Computed values

compound & symmetry & case & functional & remark & result \\
\hline
cubic IrNbBa2O6 & Fm-3m & bismuth at the barium position (Bi_Ba), 1-in-8 replacement & SOGGA11-X & doubtful & net spin moment of the cell 1 μB \\
monoclinic Nb$_2$O$_5$ & C2/m, No. 12 & substitutional Cr impurity at the Nb site, 1 of 8 replaced & WC & - & net spin moment of the cell 1 μB; largest spin moment on one atom 0.855 μB \\
orthorhombic Sr$_3$SSe$_2$ & Immm, No. 71 & neutral vacancy on the S sublattice, 30 atoms per supercell & PBEsol+D3 & - & net spin moment of the cell 0.000 μB; largest spin moment on one atom 0.000 μB \\
palmierite-type Sr$_3$V$_2$O$_8$ & - & substitutional Lu impurity at the Sr site (10-fold site), 1 of 6 replaced & r²SCAN+D3(BJ)-ATM & - & net spin moment of the cell 1 μB; largest spin moment on one atom 0.724 μB \\
V2Pt9Ag & P4/mmm & neutral Pt vacancy (site 3 of 4), 24-atom cell & DFT-r2SCAN & doubtful & net spin moment of the cell 3.15 μB \\
orthorhombic CaZrO$_3$ & Pnma, No. 62 & substitutional Ta impurity at the Ca site, 12.5% Ta-doped & DFT-PBEsol & - & net spin moment of the cell 1 μB; largest spin moment on one atom 0.298 μB \\
monoclinic Ba$_2$LaTaO$_6$ & C2/m, No. 12 & substitutional Mn impurity at the Ta site, 1 of 4 replaced & DFT-PBEsol & - & net spin moment of the cell 2 μB; largest spin moment on one atom 1.816 μB \\
orthorhombic H$_2$NiC$_2$N$_4$ & Pnnm, No. 58 & substitutional Ga impurity at the Ni site, 1 of 4 replaced & TPSS & - & net spin moment of the cell 5 μB; largest spin moment on one atom 1.407 μB \\
rhombohedral RuLaBa2O6 & R-3 & zinc at the ruthenium position (Zn_Ru), 1-in-4 replacement & DFT-PBEsol & not the ground state; doubtful & net spin moment of the cell 8.074 μB \\
monoclinic SnGe$_{11}$Si$_2$ & Cm, No. 8 & neutral vacancy on the Ge sublattice (site 9 of 11), 42 atoms per supercell & DFT (LDA) & - & net spin moment of the cell 0.000 μB; largest spin moment on one atom 0.000 μB \\
auricupride (AuCu$_3$) & - & substitutional vanadium impurity at the Cu site, 1 of 24 replaced & DFT-HSE06 & doubtful & net spin moment of the cell 3.563 μB \\
hexagonal LiCl & P6$_3$/mmc, No. 194 & neutral H in an interstitial position, 48 atoms per supercell & vdW-DF-cx & - & net spin moment of the cell 1 μB; largest spin moment on one atom 0.472 μB \\
tetragonal CdFe$_2$O$_4$ & I4$_1$/amd, No. 141 & neutral vacancy on the O sublattice, 28 atoms per supercell & AM05+U & - & net spin moment of the cell 0.000 μB; largest spin moment on one atom 4.343 μB \\
ScGa2Al3N6 & P3m1 & O substituting for N (site 4 of 6), 1 in 18 & DFT-PBEsol & - & net spin moment of the cell 0.920 μB; largest spin moment on one atom 0.090 μB \\
rhombohedral RbZn$_2$BO$_3$Br$_2$ & R32, No. 155 & neutral Zn-on-Br antisite defect, 36 atoms per supercell & DFT-r2SCAN & - & net spin moment of the cell 1 μB; largest spin moment on one atom 0.150 μB \\
orthorhombic AgCd$_2$GaS$_4$ & Pmn2$_1$, No. 31 & substitutional Co impurity at the Ga site, 1 of 4 replaced & r²SCAN+rVV10 & - & net spin moment of the cell 4 μB; largest spin moment on one atom 2.603 μB \\
orthorhombic YAlGeO$_5$ & Pbam, No. 55 & substitutional Bi impurity at the Ge site, 1 of 4 replaced & DFT-PBEsol & doubtful & net spin moment of the cell 0.500 μB; largest spin moment on one atom 0.100 μB \\
In2GeSiO7 & Cm & Cd substituting for In, 1 in 6 & DFT-PBEsol & - & net spin moment of the cell 0.990 μB; largest spin moment on one atom 0.095 μB \\
triclinic Ga$_8$TeSe$_5$S$_2$ & P1, No. 1 & neutral vacancy on the Ga sublattice (site 3 of 8), 32 atoms per supercell & r²SCAN+D3(BJ) & doubtful: the moment doesn't fit the electron count, so bands are partly filled on this k-mesh & net spin moment of the cell 0.778 μB; largest spin moment on one atom 0.178 μB \\
monoclinic PbN3Cl & P21/m & sulfur at the chlorine position (S_Cl), 1-in-6 replacement & DFT-r2SCAN & doubtful: the moment doesn't fit the electron count, so bands are partly filled on this k-mesh & net spin moment of the cell 0.751 μB; largest spin moment on one atom 0.248 μB \\
Cd3Zn2Se4Te & Imm2 & neutral Te-on-Cd antisite (next to 2 Se and 2 Te), 30-atom cell & DFT-PBEsol & doubtful: it relaxed to a cell whose proportions differ from the given one's by over 8% & net spin moment of the cell 0.556 μB; largest spin moment on one atom 0.177 μB \\
rhombohedral Ga$_3$Al$_5$P$_8$ & R3m, No. 160 & substitutional Pb impurity at the Ga site (site 1 of 3), 1 of 9 replaced & DFT (LDA) & doubtful & net spin moment of the cell 0.232 μB; largest spin moment on one atom 0.044 μB \\
melilite-type K$_2$CoV$_2$O$_7$ & - & neutral Cu in an interstitial position, 24 atoms per supercell & PBEsol+U & - & net spin moment of the cell 7 μB; largest spin moment on one atom 2.643 μB \\
Hf3Zr2VN6 & P4mm & neutral Hf vacancy (site 3 of 3), 48-atom cell & r²SCAN+rVV10 & not the ground state; doubtful & net spin moment of the cell 8.732 μB \\